Computed values

- CrGaSe3 (P21/m, No. 11), free-standing 2D crystal, 2-layer stack: DFT (r2SCAN) VBM depth below vacuum 5.7 eV
- InAlS3 (C2/m, No. 12), neutral Al interstitial (Al_i), 30-atom host supercell: HSE06+D3(BJ) computed electronic gap between occupied and empty levels 0.859 eV, total magnetization of the cell 1 μ_B, largest atomic spin magnetic moment 0.155 μ_B
- ordered GaAs0.75Sb0.25 (Pm, No. 6): hybrid DFT (HSE06) computed bandgap 0.5 eV; vs lab value: GaAs0.75Sb0.25 (alloy, F-43m): band gap 1.08 eV (film, 300 K, photoemission)
- Pb2HfZrO6 (R-3): TASK harmonic mean of the directional hole effective masses 0.809 m₀, median optical transition energy E_med 7.904 eV
- CsCaP (P4/nmm, No. 129), neutral P interstitial (P_i), vs. pure elements, 48 atoms/cell: hybrid DFT (HSE06) (remark: doubtful: it includes the strain energy of another functional's geometry) E_form 0.7 eV
- CdSnAsSb (R3m, No. 160), Li atom occupying a Cd lattice site (Li_Cd), 1 in every 7 substituted: DFT (PBEsol) substitution energy E_sub -0.2 eV
- HfZrAsP (P-3m1), (11-20) surface, 7.4 Å film: rev-vdW-DF2 (remark: doubtful: it includes the strain energy of another functional's geometry) surface energy per unit area 1.9 J m-2
- AuBi2F12 (P-1, No. 2): HSE06+D3(BJ) computed bandgap 0.0 eV
- rutile VO2 (P42/mnm), (110) surface, 6.4 Å film: DFT (r2SCAN) computed bandgap 0.0 eV; vs lab value: bulk VO2 (monoclinic): band gap 0.7 eV (semiconducting phase below 67 C)
- (010)-oriented RuBiSb surface (P21/c, No. 14), d_slab = 6.8 Å: r2SCAN+rVV10 (remark: doubtful: it includes the strain energy of another functional's geometry) surface energy per unit area 1.2 J m-2
- Y9ZrIn6 (P1, No. 1), middle impurity pair: DFT (r2SCAN) electronic DOS in a window of about ±0.4 eV centered on the Fermi energy 0.844 states/eV per atom, pairwise interaction energy ΔE_int (positive = repulsive) 0.607 eV
- YNiP (P63/mmc, No. 194), Fe atom occupying a Ni lattice site (Fe_Ni), 1 in every 12 substituted: DFT (r2SCAN) substitution energy E_sub 1.4 eV
- normal spinel NiAl2O4: r2SCAN+rVV10 (remark: doubtful: the run may have ended in a false, metastable or unconverged electronic or spin state) spin polarization near the Fermi level -100 %
- La3CrAl3Ge2 (P31m, No. 157): hybrid DFT (HSE06) electronic DOS in a window of about ±0.4 eV centered on the Fermi energy 0.281 states/eV per atom, spin polarization near the Fermi level -4.30 %, largest atomic spin magnetic moment 3.652 μ_B
- Ba2PdPH (P21/m): hybrid DFT (HSE06) computed bandgap 0.8 eV
- Rb2CdSbH (P21/m), (010) surface, 7.1 Å film: vdW-DF2 (remark: doubtful: it includes the strain energy of another functional's geometry) surface energy per unit area 0.3 J m-2
- Hf2TaTe6 (C2/m, No. 12): HSE06+D3(BJ) electronic DOS in a window of about ±0.4 eV centered on the Fermi energy 0.347 states/eV per atom
- Ca3SiO5 (P63mc), Cl substituting for O (site 3 of 3), 1 in 20: hybrid DFT (HSE06) computed largest eigenvalue gap in the neighborhood of the Fermi level 2.157 eV, computed electronic gap between occupied and empty levels 2.157 eV, total magnetization of the cell 1 μ_B, largest atomic spin magnetic moment 0.069 μ_B
- InClBr2 (C2, No. 5), neutral antisite Cl on the Br sublattice (Cl_Br) (site 1 of 2), vs. pure elements, 32 atoms/cell: SevenNet-0 (machine-learned potential) (remark: doubtful: it includes the strain energy of another functional's geometry) E_form -0.4 eV
- CdSnO3 (R3c), (11-20) surface, 5.5 Å film: DFT (PBEsol) VBM depth below vacuum 6.4 eV
- ScSb3Se4Te2 (Cm, No. 8), free-standing 2D crystal, 2-layer stack: hybrid DFT (HSE06) (remark: doubtful) VBM depth below vacuum 6.0 eV
- (101)-oriented Ba5Mg4In4 surface (C2/m, No. 12), d_slab = 4.7 Å: AM05 (remark: doubtful: it includes the strain energy of another functional's geometry) surface energy per unit area 0.6 J m-2
- (010)-oriented Pb3SSe2 surface (C2/c, No. 15), d_slab = 19.2 Å: SCAN+rVV10 (remark: doubtful: it includes the strain energy of another functional's geometry) surface energy per unit area 0.5 J m-2
- MgCd2Zn3Te6 (Pm, No. 6), Ga atom occupying a Zn lattice site (Ga_Zn) (site 3 of 3), 1 in every 12 substituted: hybrid DFT (HSE06) (remark: doubtful) total magnetization of the cell 1 μ_B
- NbMo5PtAg (Pmm2, No. 25), neutral antisite Mo on the Ag sublattice (Mo_Ag), vs. pure elements, 32 atoms/cell: DFT (r2SCAN) E_form -1.5 eV
- Au12Cu3Zn (P4/mmm, No. 123), neutral vacancy on the Au sublattice (V_Au) (site 4 of 5), vs. pure elements, 32 atoms/cell: optPBE-vdW (remark: doubtful: it includes the strain energy of another functional's geometry) E_form 0.3 eV
- SrPd2Al (R-3m, No. 166), Ba atom occupying a Sr lattice site (Ba_Sr), 1 in every 8 substituted: DFT (PBEsol) substitution energy E_sub 0.1 eV
- Ti3TaIn2C2 (P3m1, No. 156): DFT (PBEsol) lowest ω_opt(Γ) (< 0 if imaginary) 66.79 cm⁻¹
- Ru3Te8 (R-3, No. 148), neutral vacancy on the Te sublattice (V_Te) (4-fold site), 33-atom host supercell: DFT (r2SCAN) average nearest-neighbor outward relaxation at the defect site 0.054 Å, maximum host-atom displacement 0.333 Å
- Cr3C2 (R-3c, No. 167), W atom occupying a Cr lattice site (W_Cr), 1 in every 24 substituted: DFT (r2SCAN) (remark: doubtful: the cells may be in different spin or electronic states, so their differences needn't come from the stated change) substitution energy E_sub 0.0 eV
- Ga2AlN2P (P3m1, No. 156), Sn atom occupying a Ga lattice site (Sn_Ga) (next to 4 N), 1 in every 8 substituted: DFT (r2SCAN) substitution energy E_sub 2.3 eV
- Bi2WO6 (P42/mnm, No. 136), neutral H interstitial (H_i), 36-atom host supercell: DFT (r2SCAN) total magnetization of the cell 1 μ_B